First-principles data

formula & system & method & remark & result \\
\hline
non-crystalline SiO$_2$ with 4.1 surface OH groups per square nanometer & reaction O-H* + RuCpEt(CO)2 → O-RuEt(CO)2* + CpH (RuCpEt(CO)2 = dicarbonyl(cyclopentadienyl)(ethyl)ruthenium) at a full inhibitor layer of bis(dimethylamino)dimethylsilane (bound by SiMe2(NMe2)2 + H* → SiC4H12N* + C2H7N; 2.1 per nm²), less one molecule per cell,, 1.45 nm² surface unit cell & rev-vdW-DF2//r2SCAN+rVV10 & not checked against measurements; one patch of a glass that a learned potential made; the reference layer relaxed to a lower form; the slab has a lower form & transition-state energy referenced to the reactants at infinite separation 1.46 eV; activation barrier from the adsorbed state 2.18 eV; ΔE$_{TS}$ = E$_{TS}$(with inhibitor) − E$_{TS}$(without inhibitor), best site on each surface 1.03 eV; adsorbed-product state energy with respect to the isolated reactants 0.96 eV; reaction energy from the separated reactants to the separated products 0.78 eV \\
amorphous HfO$_2$ with 6.7 × 10¹⁴ F atoms/cm² & reaction HfCl4 → HfCl4* (between the inhibitors) at a full inhibitor layer of aniline (bound by aniline → aniline*; 3.3 per nm²), less one molecule per cell,, 1.19 nm² surface unit cell & ωB97M-V//r2SCAN+rVV10 & not checked against measurements; a lower path may exist; one patch of a glass that a learned potential made; the slab has a lower form; the top may be a constrained point on the way into the layer & transition-state energy referenced to the reactants at infinite separation -0.88 eV; activation barrier from the adsorbed state 0.65 eV \\
(2×2)-O/Ru(0001) with 1/4 ML of O at hcp sites & reaction [C4H9S]* + Ru(EtCp)2 → EtCp* + [C4H9S]Ru(EtCp) (Ru(EtCp)2 = bis(ethylcyclopentadienyl)ruthenium) at a full inhibitor layer of butanethiol (bound by BuSH → C4H9S* + ½ H2; 5.7 per nm²), less one molecule per cell,, 1.76 nm² surface unit cell & r2SCAN+rVV10 & not checked against measurements; an inhibitor lifts off the surface, over an unknown barrier; from a constrained structure, not a true saddle; the reference layer relaxed to a lower form & transition-state energy referenced to the reactants at infinite separation 4.50 eV; activation barrier from the adsorbed state 5.10 eV \\
pristine TiN(100) & reaction Co(CO)3(NO) → Co(CO)3* + NO*, 1.16 nm² surface unit cell & RPBE//r2SCAN+rVV10 & r2SCAN+rVV10 missed its lab check on barriers; the saddle may be that of another motion & transition-state energy referenced to the reactants at infinite separation 0.69 eV \\
bare tungsten(110) & reaction [C6H5N]H* + SiH(NMe2)3 → [C6H5N]SiH(NMe2)2* + HNMe2 (SiH(NMe2)3 = tris(dimethylamino)silane) at a full inhibitor layer of aniline (bound by aniline → C6H6N* + ½ H2; 2.7 per nm²), 1.48 nm² surface unit cell & optB88-vdW//r2SCAN+rVV10 & not checked against measurements & transition-state energy referenced to the reactants at infinite separation 1.03 eV; activation barrier from the adsorbed state 2.03 eV; adsorbed-product state energy with respect to the isolated reactants -0.35 eV; reaction energy from the separated reactants to the separated products 0.14 eV \\
bare copper(111) & reaction Ru(dmpd)2 → C14H21Ru* + H* (by C-H scission; Ru(dmpd)2 = bis(2,4-dimethylpentadienyl)ruthenium) at a full inhibitor layer of butanethiol (bound by BuSH → C4H9S* + ½ H2; 6.1 per nm²), less one molecule per cell,, 1.48 nm² surface unit cell & r2SCAN+rVV10 & not checked against measurements; a higher saddle may lie on the way; a surface atom is drawn up, over an unknown barrier; an unconfirmed saddle & transition-state energy referenced to the reactants at infinite separation 3.29 eV; activation barrier from the adsorbed state 3.92 eV; ΔE$_{TS}$ = E$_{TS}$(with inhibitor) − E$_{TS}$(without inhibitor), best site on each surface 3.29 eV \\